Computed values

According to r2SCAN, a Fe dopant on a C site in 4H-silicon carbide (4H polytype, quasi-cubic (k) C site, q = +1, 1 unpaired electron, Fe relaxed off-site into an interstitial-plus-vacancy-like configuration) has a distance of the iron atom from its nominal lattice position of 1.11 Å.
According to r2SCAN, a Fe dopant on a Ga site in α-gallium oxide (defect charge +2, spin magnetic moment 3 μB) has a distance of the iron atom from its nominal lattice position of 0.13 Å.